First-principles data

Compound & Space group & Case & Theory & Remark & Result \\
\hline
Sr$_3$ScCrO$_6$ & No. 167 & Ba dopant on a Sr site, 16.7% Ba substitution & PBEsol+U & not the ground state & cell spin magnetic moment 6 Bohr magnetons; highest spin moment of any atom 2.424 Bohr magnetons \\
MgCdS2 & Pmmn & (010) surface, 15.9 Å film & DFT-HSE06 & - & electron affinity χ 3.54 eV \\
Pb$_2$CdS$_3$ & No. 164 & neutral Cd-on-Pb antisite defect, pure-element reservoirs, 24-atom supercell & DFT-HSE06 & doubtful: it includes the strain energy of another functional's geometry & formation energy 0.02 eV \\
BaScAu & P4/nmm & (100) surface, 7.2 Å film & r2SCAN+D3(BJ)-ATM & - & D(E) averaged from about 0.2 eV below to about 0.2 eV above E$_F$ 1.581 states/eV per atom \\
TiCo$_2$Si & - & (110)-oriented slab, thickness ≈ 8 Å, Fe substituted for the outermost Co & DFT-PBEsol & - & calculated energy band gap 0.00 eV \\
potassium hexafluoroplatinate(V) & - & (11-20)-oriented slab, ~7 Å thick & DFT-r2SCAN & - & electron work function 8.79 eV \\
dicobalt diphosphate & No. 14 & neutral missing O atom (site 4 of 4), supercell of 44 atoms & DFT-HSE06 & not the ground state & calculated largest eigenvalue gap in the neighborhood of the Fermi level 3.964 eV; calculated gap between the highest occupied and lowest unoccupied levels 3.964 eV; cell spin magnetic moment 24 Bohr magnetons; highest spin moment of any atom 2.723 Bohr magnetons \\
TaMoAs2 & P-3m1 & (10-10) surface, 11.5 Å film & DFT-PBEsol & - & electron work function 4.61 eV \\
WAlO$_4$ & No. 65 & Re dopant on a W site, on 1 of 4 sublattice sites & AM05 & doubtful: the cells may differ in a second way, such as a distortion that only some of them made, so their differences needn't come from the stated change & D(E) averaged from about 0.4 eV below to about 0.4 eV above E$_F$ 0.125 states/eV per atom; spin polarization near the Fermi level 17.21 %; highest spin moment of any atom 0.588 Bohr magnetons \\
Mg$_2$Co$_3$Ga & - & (10-10)-oriented slab, slab thickness of about 8 Å, surface indexed in the ordered cell & PBEsol+DMFT & - & largest lasting magnetic moment of any d shell in the paramagnetic regime 0.842 Bohr magnetons; largest equal-time local magnetic moment of any d shell 1.511 Bohr magnetons; quasiparticle mass enhancement 2.375 \\
ordered TaW$_{0.2}$Mo$_{0.8}$ & No. 123 & - & SevenNet-l3i5 (machine-learned potential) & - & volume per atom 17.0 Å³ per atom \\
Rb$_2$CdPb & No. 63 & - & PET-OMat-S (machine-learned potential) & - & Debye temperature from elastic constants 105.2 K \\
TiWPt2Al4 & Pmm2 & Pb substituting for Al (site 2 of 4), 1 in 16 & AM05 & - & D(E) averaged from about 0.4 eV below to about 0.4 eV above E$_F$ 0.576 states/eV per atom \\
SrLa$_2$ (10-11) & No. 164 & film thickness 18.6 Å & vdW-DF-C09 & - & D(E) averaged from about 0.2 eV below to about 0.2 eV above E$_F$ 1.489 states/eV per atom \\
Co$_4$AgSe$_8$ (0 0 1) & No. 216 & film thickness 14.9 Å & DFT (LDA) & - & electron work function 5.33 eV \\
ScZrTe (1 0 1) & No. 129 & film thickness 10.9 Å & DFT-r2SCAN & - & average distance from each atom to its closest neighbor 2.912 Å; height difference between the highest and lowest nuclei in the film 9.530 Å; minimum nearest-neighbour distance 2.833 Å \\
TiTa$_2$NbMo$_4$ & No. 166 & neutral Ti-on-Ta antisite defect, pure-element reservoirs, 32-atom supercell & DFT-r2SCAN & - & formation energy 0.41 eV \\
Sc$_5$AgSe$_8$ & No. 119 & Al dopant on a Sc site (4-fold site), on 1 of 10 sublattice sites & DFT-r2SCAN & - & substitutional energy 1.94 eV \\
Ta3WS7Se & Cm & neutral N interstitial, 36-atom cell & HISS & - & D(E) averaged from about 0.4 eV below to about 0.4 eV above E$_F$ 0.346 states/eV per atom \\
Mg$_2$Nb$_2$O$_7$ & No. 12 & - & DFT-PBEsol & - & average electron effective mass 1.88 mₑ \\
Ag2CdGeSe2Te2 & C2 & Pb substituting for Ag, 1 in 8 & DFT-r2SCAN & - & calculated largest eigenvalue gap in the neighborhood of the Fermi level 0.293 eV; calculated gap between the highest occupied and lowest unoccupied levels 0.000 eV \\
In$_2$GaAs$_2$Sb (10-10) & No. 164 & film thickness 6.8 Å & vdW-DF2 & - & electron work function 4.20 eV \\
SrAs$_2$S$_6$ & No. 162 & - & DFT-r2SCAN & - & volume per atom 23.6 Å³ per atom \\
CaSn2S5 & P-1 & - & DFT-HSE06 & - & calculated direct band gap 1.740 eV \\
V$_2$RhC & No. 194 & neutral missing vanadium atom, supercell of 32 atoms & DFT-PBEsol & - & D(E) averaged from about 0.4 eV below to about 0.4 eV above E$_F$ 0.790 states/eV per atom \\
SrCu & - & (11-20) film, about 8 Å thick & DFT-r2SCAN & - & electron work function 2.82 eV \\
Zr$_4$ZnGaC$_2$ (11-20) & No. 187 & film thickness 4.9 Å & EV93 & - & electron work function 2.85 eV \\
VB$_3$ & No. 12 & Ga dopant on a B site (4-fold site), on 1 of 18 sublattice sites & r2SCAN+D3(BJ)-ATM & - & D(E) averaged from about 0.4 eV below to about 0.4 eV above E$_F$ 0.192 states/eV per atom \\
Pd$_3$Cu$_2$In (0 1 0) & No. 65 & film thickness 12.3 Å & DFT-HSE06 & doubtful: it includes the strain energy of another functional's geometry & surface energy γ 1.18 J/m² \\
YGaN$_2$ & No. 156 & - & vdW-DF & - & calculated energy band gap 1.11 eV \\
Fe$_{11}$Co & No. 187 & - & DFT-PBEsol & - & formation energy per atom -0.01 eV/atom \\
Y$_2$Pd$_3$RhGe$_4$ & No. 115 & neutral missing Pd atom (5-fold site), supercell of 40 atoms & DFT-r2SCAN & - & average outward breathing displacement of the defect's nearest neighbours -0.199 Å; maximum change in position of a host atom 0.234 Å \\